Calculated properties

According to GGA-PBEsol, titanium orthosilicate (Cmmm, orthorhombic) (remark: without LO-TO splitting) has a highest zone-center phonon frequency of 849 cm-1. At the LAK level, Co3Pt5 (Cmmm, orthorhombic) (no spin) shows a density of states within about 0.4 eV of the Fermi level of 1.783 states/eV per atom. According to PBEsol+SOC, CrFe2Ni5 (I4/mmm, tetragonal) (remark: doubtful) has a density of states within about 0.2 eV of the Fermi level of 0.913 states/eV per atom, a largest spin moment on one atom of 2.544 μB and a largest orbital moment on one atom, in size of 0.058 μB. At the LDA level, Al4Ni5Ta (P4/mmm, tetragonal) shows a theoretical band gap of 0.00 eV. According to r²SCAN, Ba4O10Si3 (I4/mmm, tetragonal) has a density of 6.384 g/cm³, a mean distance to the nearest neighbour of 2.047 Å, a lattice constant a of 3.830 Å, a lattice constant c of 28.14 Å and a mean distance from the Si site to its 6 nearest neighbours of 1.887 Å. At the HSE06 level, cesium lead tribromide (Cmcm, orthorhombic) (-1% uniaxial strain along [100]) shows a theoretical smallest direct gap of 3.764 eV, an energy relative to the unstrained cell of 0.088 meV/atom and a uniaxial stress, positive in tension of -0.221 GPa. According to r2SCAN+D3(BJ)-ATM, C16F8I2 (P21/c) has a mean electron effective mass of 2.58 m_e. According to r2SCAN+rVV10, AuCa2Co3 (R-3m, rhombohedral) has an elastic constant C13 of 44.99 GPa, an elastic constant C33 of 142.4 GPa, an elastic constant C44 of 35.34 GPa, a largest spin moment on one atom of 1.680 μB, an orbital moment of the most magnetic element of 0.071 μB and a Poisson's ratio (Hill average) of 0.286.